Simulation summary

When SrRhGa$_2$ in Cmcm, no. 63 is calculated with DFT (r2SCAN), the energy of formation is -0.65 eV/atom.
When SrZrSiO$_5$ in C2/c, no. 15 is calculated with r2SCAN + spin-orbit coupling, the valence spin splitting is 0.00 meV, the valence spin splitting coefficient α is 0.00 eV Å, the conduction spin splitting is 0.00 meV and the conduction spin splitting coefficient α is 0.00 eV Å.
We ran DFT (r2SCAN) on Sc$_3$Zn in Immm, no. 71 and found that its nearest neighbours (Sc–Zn) is 2.83 Å.
We ran DFT (r2SCAN) on Ag$_4$ZnGa in Pmm2, no. 25 and found that its density is 9.43 g/cm³.
When Hf$_4$NbIr$_3$ in I4/mmm, no. 139 is calculated with DFT (r2SCAN), the bulk modulus is 201 GPa.
When K$_3$CuMg$_2$Cl$_9$ in C2/m, no. 12 is calculated with r2SCAN shifted to the HSE06 gap, the refractive index at long wavelengths is 1.71, the electronic permittivity is 2.92, the refractive index at 589 nm is 1.76, the birefringence at long wavelengths is 0.053, the birefringence at 589 nm is 0.075 and the onset of direct absorption at 1 per μm is 3.01 eV.
We ran DFT (r2SCAN) on SrAu$_3$Ga$_5$ in Cmcm, no. 63 and found that its mean Bader charge (Sr) is 1.49 e, its mean Bader charge (Au) is -1.12 e and its mean Bader charge (Ga) is 0.37 e.
We ran hybrid DFT (HSE06) on Rb$_2$FeCl$_4$ in I4/mmm, no. 139 and found that its sizes of the largest moments within atomic spheres (Fe) is 3.59 μB.
We ran r2SCAN+rVV10 on RbAmS$_4$ in P4/nbm, no. 125 and found that its states at the Fermi level per eV per atom of its element (Am 6d) is 0.10, its states at the Fermi level per eV per atom of its element (Am 5f) is 2.12 and its states at the Fermi level per eV per atom of its element (S 3p) is 0.12.
When Na$_2$Mg$_2$FeH$_8$ in Pbam, no. 55 is calculated with DFT (r2SCAN), the shear modulus is 34.4 GPa, the Young's modulus is 82.3 GPa, the Poisson ratio is 0.20, the density is 2.08 g/cm³, the hydrostatic bulk modulus is 43.8 GPa and the universal anisotropy index is 0.41.
When Y$_2$CoCdC in P4/mmm, no. 123 is calculated with DFT (r2SCAN), the colour CIELAB (L*) is 75, the colour CIELAB (a*) is -3, the colour CIELAB (b*) is -1 and the colour CIELAB (C*) is 4.
When Ba$_2$Pd$_{12}$P$_7$ in P$\bar{3}$, no. 147 is calculated with DFT (r2SCAN), the states at the Fermi level per eV per atom of its element (Ba 5d) is 0.48, the states at the Fermi level per eV per atom of its element (Pd 4d) is 0.47 and the states at the Fermi level per eV per atom of its element (P 3p) is 0.64.